When GeH2At2 (space group C2/m) is calculated with r2SCAN+rVV10, the nearest-neighbour H–H distance is 0.75 angstrom and the Ge–At nearest-neighbor distance is 3.08 angstrom.